Calculated properties

Crystal, Symmetry, System, Method, Result
Na2KCsI4, No. 10, -, r²SCAN+rVV10, NN Na–I separation 3.21 Å; NN K–I separation 3.57 Å; NN Cs–I separation 3.68 Å
RhSrF6, No. 225, -, r2SCAN, Rh 4d orbital occupancy per atom 6.6; barycentre of the filled part of the Rh 4d band referenced to the valence band edge Ev -3.32 eV; F 2p orbital occupancy per atom 5.6; barycentre of the filled part of the F 2p band referenced to the valence band edge Ev -3.61 eV
AgLiKPS4, No. 82, -, r2SCAN, in-plane electron effective mass m*ab 0.94 m₀; me*[001] 0.59 m₀
SnIn2Rb2O6, No. 12, -, r2SCAN, Bader volume averaged over Rb sites 23.9 Å^3; Bader volume averaged over In sites 12.2 Å^3; Bader volume averaged over Sn sites 10.4 Å^3; Bader volume averaged over O sites 15.4 Å^3
VAg3F8, No. 21, -, r2SCAN, electron effective mass for density of states calculations 7.1 m₀; Nc at room temperature 4.7e+20 cm^-3; energy difference from the first conduction band to the next with the same spin 0.00 eV; energy of the opposite-spin conduction band minimum above the CBM 0.47 eV; effective mass of holes 2.6 m₀; effective hole mass for density of states calculations 2.2 m₀
Zr2Fe2Ga, P4/mbm, -, r2SCAN, principal component of the electric field gradient at the zirconium site 5.57 ×10²¹ V/m²; quadrupole asymmetry parameter for zirconium 0.67; magnitude of e²qQ/h at the Zr site 23.7 MHz; frequency of the uppermost Zr NQR line 6.63 MHz; principal component of the electric field gradient at the iron site 3.19 ×10²¹ V/m²; quadrupole asymmetry parameter for iron 0.19
TiMnBa2O6, No. 166, -, r²SCAN+U, ab-plane hole mass 3.1 m₀; mh* along c 3.7 m₀
Ga2Mg8Ge, No. 12, -, r2SCAN, elastic constant C11 61.6 GPa; elastic constant C12 23.9 GPa; elastic constant C13 40.7 GPa; elastic constant C22 103 GPa; elastic constant C23 33.6 GPa; elastic constant C33 63.0 GPa
ReSrO2N, No. 51, -, r2SCAN, NN Re–N separation 1.85 Å; NN Re–O separation 1.99 Å; NN Sr–O separation 2.58 Å
AlAg2PdSc4, No. 166, -, r2SCAN, NN Sc–Pd separation 2.80 Å; NN Sc–Ag separation 2.85 Å; NN Sc–Al separation 2.97 Å
NiMg, No. 221, -, r2SCAN, NN Mg–Ni separation 2.61 Å
OsK2O2Cl4, No. 139, 189Os Mössbauer spectrum, r2SCAN, isomer shift δ at the Os site referred to the iridium-189 source -0.45 mm/s
ZrIr2Si, No. 63, -, r2SCAN, shear modulus μ 102 GPa; Young's modulus E 269 GPa; negative ratio of transverse to axial strain 0.32; volumetric mass density 13.5 g/cc; bulk modulus of elasticity 246 GPa; universal anisotropy index A^U 0.68
HgAg2GeTeSe3, No. 8, -, r²SCAN+rVV10, principal component of the electric field gradient at the tellurium site -46.1 ×10²¹ V/m²; quadrupole asymmetry parameter for tellurium 0.79
potassium arsenite, No. 57, -, r2SCAN, bulk modulus 25 GPa
PtLa2SrO6, No. 14, -, r2SCAN, La 5d orbital occupancy per atom 1.2; barycentre of the filled part of the La 5d band referenced to the valence band edge Ev -3.06 eV; La 4f orbital occupancy per atom 0.2; barycentre of the filled part of the La 4f band referenced to the valence band edge Ev -2.12 eV; Pt 5d orbital occupancy per atom 7.6; barycentre of the filled part of the Pt 5d band referenced to the valence band edge Ev -3.40 eV
Sr3KBr7, No. 63, -, r²SCAN+rVV10, mh* (∥ b) 0.55 m₀; mh* along c 4.7 m₀; a-axis hole effective mass 5.5 m₀
CuLaGe, No. 109, -, r2SCAN, average La Bader charge 1.53 e; average Cu Bader charge -0.46 e; average Ge Bader charge -1.07 e
Ti4NiZn, P4/mmm, -, r2SCAN, interband ε2 at 3 eV 13; interband ε2 at 5 eV 6.2
AlCu6Si, No. 123, -, r2SCAN, Cu 3d orbital occupancy per atom 9.7; EF-referenced center of mass of the occupied Cu 3d partial DOS -3.59 eV; Al 3p orbital occupancy per atom 2.7; EF-referenced center of mass of the occupied Al 3p partial DOS -4.19 eV; Si 3p orbital occupancy per atom 3.4; EF-referenced center of mass of the occupied Si 3p partial DOS -4.36 eV
Th2Cu, I4/mcm, -, r2SCAN, interband ε2 at 0.5 eV 154; interband ε2 at 0.75 eV 103; interband ε2 at 1 eV 78; interband ε2 at 1.25 eV 60; interband ε2 at 1.5 eV 48; interband ε2 at 2 eV 31
ZnCo(HPO3)2·5H2O, No. 2, -, r²SCAN+U, elastic constant C11 42.3 GPa; elastic constant C12 17.3 GPa; elastic constant C13 15.6 GPa; elastic constant C22 41.6 GPa; elastic constant C23 21.2 GPa; elastic constant C33 66.4 GPa
SrAgTlF6, No. 102, -, r2SCAN, principal component of the electric field gradient at the thallium site 10.2 ×10²¹ V/m²; quadrupole asymmetry parameter for thallium 0.45; principal component of the electric field gradient at the silver site 3.56 ×10²¹ V/m²; quadrupole asymmetry parameter for silver 0.46; principal component of the electric field gradient at the strontium site 5.18 ×10²¹ V/m²; quadrupole asymmetry parameter for strontium 0.20
Ca3NiIn3Ge2, P-62m, -, r2SCAN, Ge 4s orbital occupancy per atom 1.5; EF-referenced center of mass of the occupied Ge 4s partial DOS -8.13 eV; Ge 4p orbital occupancy per atom 3.6; EF-referenced center of mass of the occupied Ge 4p partial DOS -1.95 eV